Computed values

[DFT (r2SCAN)] NbTa2YO6 in Ama2, No. 40: κL along a at room temperature (BTE, r2SCAN) = 9.08 W/m-K, κL along b at room temperature (r2SCAN, phonon BTE) = 28.76 W/m-K, lattice thermal conductivity along the c axis at room temperature (BTE, r2SCAN) = 29.34 W/m-K, κ-weighted median phonon MFP (r2SCAN, BTE, 300 K) = 83.6 nm, isotopically pure average lattice thermal conductivity at room temperature (r2SCAN, BTE) = 22.42 W/m-K, four-phonon scattering rate of heat-carrying phonons normalized to their total rate at room temperature (Boltzmann equation, r2SCAN functional) = 3.2 %